Calculated properties

HSE06 run on elemental silicon, platinum substitutional neighboring an interstitial carbon atom (Pt_Si–C_i), q = -1, S = 1/2, approximate Cs symmetry finished: summed spin population Σρ(C) = 0.59 electrons, summed spin population Σρ(Pt) = 0.00 electrons, summed spin population Σρ(Si) = 0.41 electrons
HSE06 on r²SCAN geometries run on ZnO (P63mc) with Nb on 2.78% of the Zn sites (1.2×10²¹ cm⁻³), periodic array of neutral dopants, at the undoped r2SCAN lattice, site symmetry m, no spin-orbit coupling (remark: not checked against measurements; another form is close in energy, and other methods may prefer it) finished: Fermi level position above the CBM = 1.186 eV
r²SCAN ΔSCF run on a-InGaZnO4 (cooling rate 270 K/ps), sample 5, generated by quenching, no defect introduced (remark: such values missed their lab check; a learned potential made the glass) finished: change in the mean O 1s − In 3d binding energy difference relative to crystalline In2O3 = 0.07 eV, change in the mean core-level separation Eb(O 1s) − Eb(Ga 2p) compared with the β-Ga2O3 crystal = -0.35 eV, change in the mean O 1s − Zn 2p binding energy difference relative to crystalline ZnO = -0.31 eV
RPBE run on tungsten at the coincidence-lattice interface between Mo(110) and the N-terminated (000-1) face of wurtzite-structure AlN, interfacial solute density of one atom per 0.84 nm², 6:5 surface cells in coincidence at 19.5°, AlN side strained by 1.4% and -0.6% (remark: the same calculation in r2SCAN missed its lab check; an idealized interface, with no sites tried inside the AlN; includes a transfer of charge that parted faces wouldn't have) finished: Rice-Wang change in work of separation per solute atom, solute on the AlN fracture surface (negative if embrittling) = -2.19 eV
PBEsol + Boltzmann transport with a constant mean free path run on SnCo4Sb12 (space group No. 204), geometry optimized at the r²SCAN level (remark: the same calculation in r2SCAN missed its lab check) finished: Hall carrier density at 295 K from the absolute value of the average Hall coefficient = 1.31 ×10²² cm⁻³, μH(295 K) per nm of mean free path = 1.75 cm2/V·s
ωB97M-V/SMD//B3LYP-D4 run on first transition state in the aqueous cleavage of the Si-Si bond of SiH2(OH)-Si(SiH3)(GeH3)2 (a cluster model of SiGe) by water, 3 further explicit waters, in pure water, direct path with no adduct; at this point: Si-O forms, Si-Si breaks and 2 H transfers finished: Si-Si Wiberg bond order (bond to the leaving group) = 0.51, charge of the central Si in Knizia's intrinsic atomic orbital scheme = 1.17 e, partial charge on the leaving silicon from intrinsic atomic orbital analysis = -0.30 e, Wiberg index of the developing Si···O bond = 0.53
PBEsol run on perovskite SrTiO3 with 2 Gd for Sr and 1 Sr vacancy in 4 formula units, lowest arrangement found, stress-free, space group Pm, pseudocubic axes a ≤ b ≤ c (remark: not checked against measurements) finished: a-axis length = 3.792 angstrom, unit cell parameter b = 3.833 angstrom, c = 3.850 angstrom, V_cell/Z = 55.95 Å3, mean angle subtended at a shared anion by adjacent octahedral cations = 154.4 degrees, max(abs(α − 90°), abs(β − 90°), abs(γ − 90°)) = 1.1 degrees
r²SCAN+rVV10 run on GaN (wurtzite), Er content 8.33% of cation sites, zero pressure, single Ga44Er4N48 SQS realization, uniform (no nucleation or domain walls) switching through the layered hexagonal structure (remark: 4f levels left out) finished: transition-state volume per cation = 22.99 Å3, c/a ratio at the transition state = 1.399, calculated energy gap (at the transition state) = 1.77 eV